1. double perovskite Sr2CaTeO6: r2SCAN meta-GGA NN Te–O separation 1.93 angstrom, NN Ca–O separation 2.28 angstrom, NN Sr–O separation 2.53 angstrom
2. Y2ScN3 (No. 164), N-site vacancy, 2d (1/3, 2/3, z) with z = 0.85: r²SCAN with HSE06 band edges (remark: further charges may be stable; Its formation energy is below zero at every Fermi level, so either the crystal takes up this defect in bulk, or a competing phase that would limit it isn't listed) ZPL position for electron capture by a center of charge +3 0.71 eV, structural relaxation energy after a defect of charge +3 captures an electron 0.45 eV, mean phonon energy ħω for electron capture at q = +3 54 meV, Huang–Rhys factor S (lower bound, electron capture, q = +3) 8.3, classical energy barrier to non-radiative electron capture by the defect in charge state +3 0.04 eV
3. rhombohedral DyOF, F-site vacancy: r²SCAN with HSE06 band edges (remark: further charges may be stable; 4f levels left out) ε(1+/0) − Ev 5.10 eV, Ec − ε(1+/0) 1.56 eV, ε(0/1-) − Ev 5.66 eV, Ec − ε(0/1-) 1.00 eV
4. diamond cubic Si (Fd-3m), Pt on Si's site next to interstitial F: HSE06 hybrid DFT (remark: shallow levels aren't counted) maximum stable charge 1 e, lowest stable q -1 e
5. breyite (CaSiO3) (No. 2), P substituting for Si, 2i site at (0.27, 0.77, 0.98), under the growth conditions most favorable for the defect: r²SCAN with HSE06 band edges (remark: further charges may be stable) E_form (EF at midgap) 0.16 eV
6. (021) MnF5 surface (No. 62), outermost layer half a layer of F, subsurface F, 2 F, Mn, 2 F, half a layer of F and F, from the bulk band edges: r²SCAN+rVV10 (remark: The electron affinity lies outside the usual range, so it may be wrong) electron affinity 9.29 eV
7. ordered Mg0.5Hg0.5SnAs2 (No. 82): r²SCAN+rVV10 with HSE06 band edges p-type pinning level above the valence band edge 0.30 eV, n-type doping limit (E_CBM − EF) -0.64 eV
8. alpha-quartz SiO2 (No. 154), Pt substituting for Si: r²SCAN with HSE06 band edges unpaired-electron count n_unp at a net charge of +2 0.00, unpaired-electron count n_unp at a net charge of +1 1, unpaired-electron count n_unp at a net charge of 0 2, unpaired-electron count n_unp at a net charge of -1 1, unpaired-electron count n_unp at a net charge of -2 0.00, unpaired-electron count n_unp at a net charge of -3 1